Calculations on a freestanding Hf0.5Zr0.5O2 membrane with (112) faces and 8 cation layers, derived from the tetragonal P42/nmc polymorph (indexed on a 3.6 × 3.6 × 5.2 Å cell, Hf and Zr in alternate planes, with 3 HF taken up on each face per 37 Å² cell) with r²SCAN+rVV10 (remark: the same calculation in HSE06 missed its lab check; it may have no barrier to the lower form; sensitive to the arrangement of H; only metastable; the k-mesh can miss a band edge) yield an ionisation energy (from the bulk band edge, mean of both faces) of 7.86 eV.